gas-phase reaction GaMe2Cl → GaMeCl + Me
functional: ωB97M-V//PBE0-D3(BJ)
remark: not checked against measurements
ΔH<sub>diss</sub>(298 K) of the bond: 313.7 kJ/mol
Gibbs energy change on reaction at 298 K and 1 bar: 267 kJ/mol
Gibbs energy change on reaction at 500 K and 1 bar: 234 kJ/mol
Gibbs energy change on reaction at 700 K and 1 bar: 201 kJ/mol

gaseous Ag(dmap), dmap: 1-dimethylamino-2-propoxo
functional: ωB97M-V//PBE0-D3(BJ)
ground-state spin multiplicity, M = 2S + 1: 1

gas-phase dissociative electron attachment e⁻ + InH2(tBu) → InH(tBu)⁻ + H
functional: CCSD(T)//ωB97X-D3(BJ)
remark: not checked against measurements
thermodynamic threshold (T = 0 K): 1.48 eV

gas-phase protolysis Pt(MeCp)(CH3)3 + HCl → Pt(MeCp)(CH3)2Cl + CH4
functional: ωB97X-D3(BJ)
entropy of reaction at 298 K and 1 bar: -13.1 J/(mol K)
vibrational zero-point term in Δ<sub>r</sub>H: 7.9 kJ/mol

TaN (tantalum nitride) [P-6m2], diffusion of interstitial H, parallel to [001] (direction of maximum diffusivity), quantum tunneling not included
functional: RPBE + harmonic transition-state theory on rescaled r2SCAN geometries and vibrations
remark: not checked against measurements
base-10 logarithm of the diffusivity D (m²/s) at 100 °C: -26.3
base-10 logarithm of the diffusivity D (m²/s) at 400 °C: -16.9
base-10 logarithm of the diffusivity D (m²/s) at 800 °C: -12.5
activation energy for diffusion from the Arrhenius slope at 400 °C: 1.57 eV
log₁₀[D₀/(m² s⁻¹)] at 400 °C: -5.2

3C-SiC (F-43m) containing 3.0×10²¹ cm⁻³ of substitutional N_C (6.25% of the C sublattice), periodically doped with neutral impurities, r2SCAN cell parameters from before doping, excluding SOC
functional: LAK on r2SCAN geometries
remark: the same calculation in HSE06 missed its lab check
rigid-band conductivity effective mass of the pure host at the same free-electron density: 0.419 m_0
ħω_p (unscreened, undoped host in the RBA, equal electron density): 3.15 eV

RP Sr<sub>3</sub>Ti<sub>2</sub>O<sub>7</sub>, I4/mmm phase under -1% (001) epitaxial strain, Ruddlesden-Popper aristotype axes chosen so that a ≤ b
functional: DFT-LDA
remark: not checked against measurements; its symmetry isn't settled
cell parameter a: 3.811 angstrom
length of lattice vector b: 3.811 angstrom
unit cell parameter c: 20.164 angstrom
unit-cell volume per formula unit (V/Z): 146.44 Å^3
avg. ∠M–X–M (X = anion linking MX₆ octahedra): 178.5 degrees

elementary step CH<sub>2</sub>CHCH* → CH<sub>2</sub>CHC* + H* on the Si-terminated (011) surface of PtSi (axes b < a < c)
functional: r2SCAN+rVV10//rev-vdW-DF2
remark: not checked against measurements
reaction energy for separately adsorbed reactants and products: 1.02 eV

CCH<sub>2</sub>CH<sub>2</sub>CO* → CCHCH<sub>2</sub>CO* + H* on Ru(0001)
functional: harmonic transition-state theory on RPBE//rev-vdW-DF2
decadic logarithm of the forward rate coefficient in s⁻¹ at 200 °C: 6.5
decadic logarithm of the forward rate coefficient in s⁻¹ at 300 °C: 7.6
decadic logarithm of the forward rate coefficient in s⁻¹ at 400 °C: 8.4
common logarithm of the rate constant of the back reaction in s⁻¹ per site, at 300 °C and unit coverages: 8.2

a-InZnO (In:Zn = 1:1), H atom (of a hydroxyl; nearest O at 0.999 and 1.58 Å; its O has Zn at 1.98 Å (which has 5 O), In at 2.24 Å (5 O)) at interstitial H (charge -1; as a hydroxyl; nearest metals Zn at 2.4 Å, Zn at 2.4 Å, Zn at 2.5 Å, In at 2.7 Å and In at 3.0 Å)
functional: HSE06 on r2SCAN geometries
remark: such values missed their lab check, which had only other elements; a learned potential made the glass; it may ionize in a larger cell; metals trap two of the electrons, and in HSE06 such forms are almost never as stable as charge +1
quadrupolar coupling C_Q(²H): 0.192 MHz
electric-field-gradient (EFG) asymmetry η: 0.09

fragmentation of surface-bound SiF<sub>3</sub>N(CH<sub>3</sub>)<sub>2</sub> into surface-bound N(CH<sub>3</sub>)<sub>2</sub> and SiF<sub>3</sub> on the Si-terminated (021) plane of C49-type TiSi<sub>2</sub> (a shortest, b longest)
functional: harmonic transition-state theory on RPBE//rev-vdW-DF2
remark: DFT didn't follow the whole path
common logarithm of the rate constant of the back reaction in s⁻¹ per site, at 300 °C and unit coverages: -2.4
log10 of the reaction probability per incident gas molecule at 300 °C: -20.2

clean (110) facet of Mo, reaction MoCl5 → MoCl4* + Cl* at a full inhibitor layer of N,N-dimethylaniline (bound by PhNMe2 → C8H10N* + ½ H2; 2.0 per nm²), simulation cell cross-section 1.54 nm²
functional: optB88-vdW//r2SCAN+rVV10
remark: not checked against measurements
ΔE, separated reactants → adsorbed products: -2.42 eV

substitutional Al on the Ga site plus added F near the a-SiO<sub>2</sub>/a-InGaZnO<sub>4</sub> heterointerface (interface model 2), within non-crystalline InGaZnO<sub>4</sub>, 4.1 Å from interface no. 1
functional: HISS
remark: one site in one model; a metastable level in HSE06; includes a wider rearrangement of the stack; the same calculation in HSE06 missed its lab check
(+1/0) charge transition level above the VBM of amorphous InGaZnO<sub>4</sub>: 2.47 eV

hydroxylated rutile SnO2(110), with 4.7 terminal OH and 4.7 bridging OH per nm², after replacing 7.0 OH per nm² by F, removal of one surface atom as SnF4(g), 1.29 nm^2 surface supercell
functional: RPBE//r2SCAN+rVV10
remark: not checked against measurements; an upper bound; sensitive to the slab's thickness
minimum removal energy over the sites sampled, any ligands coming from the surface: 4.00 eV

gas-phase dissociation GaMe2(OAc)⁻ (rearranged) → GaMe(OAc)⁻ + CH3
functional: ωB97M-V//ωB97X-D3(BJ)
remark: not checked against measurements; the ion is at best metastable
ΔE of dissociation at 0 K: 1.62 eV

an O vacancy near the interface of orthorhombic Hf0.5Zr0.5O2(100) on amorphous SiO2, 4.6 Å into the amorphous SiO2 from interface 2, at a site bonded to 2 Si
functional: HSE
remark: one site in one model; not converged with the cell's size; this method missed its lab check; includes rebonding
mass-weighted structural difference between the equilibrium geometries in charge states +2 and 0: 17.2 amu^½ Å